Simulation summary

Ir$_6$PtNi (space group P4/nmm, No. 129); DFT (PBEsol); magnetic moment 0.08 μB per atom
Pd$_7$V$_3$ (space group C2/m, No. 12), FM ordering; TASK; magnetic moment 0.70 μB per atom
Ni$_7$Zr (space group P-6m2, No. 187); DFT (LDA); magnetic moment 0.14 μB per atom
PtMn$_3$ (space group P-4m2, No. 115), uniaxial [100] strain of +0.8%; DFT (PBEsol); magnetic moment 0.00 μB per atom
NpCs$_2$Br$_6$ (space group Fm-3m, No. 225); MS-PBEl; magnetic moment 0.33 μB per atom
Pd$_3$Co$_8$ (space group C2/m, No. 12); BEEF-vdW; magnetic moment 1.34 μB per atom
Pd$_2$MnMg (space group R-3m, No. 166); AM05; magnetic moment 0.00 μB per atom
Pd$_{11}$Mn (space group Immm, No. 71), (001) in-plane biaxial strain of +1.6%, no out-of-plane cell relaxation; DFT (r2SCAN) (remark: not the ground state); magnetic moment 0.68 μB per atom
Pt$_2$CrW (space group Cmmm, No. 65); DFT (r2SCAN) (remark: not the ground state); magnetic moment 0.67 μB per atom
Ga$_4$Mn$_3$ (space group Immm, No. 71); mBEEF; magnetic moment 1.35 μB per atom
InDySe$_2$ (space group R-3m, No. 166); AM05+U (remark: doubtful: the run may have ended in a false, metastable or unconverged electronic or spin state); magnetic moment 1.18 μB per atom
RuScCa$_2$O$_6$ (space group C2/m, No. 12); v2-sregTM; magnetic moment 0.30 μB per atom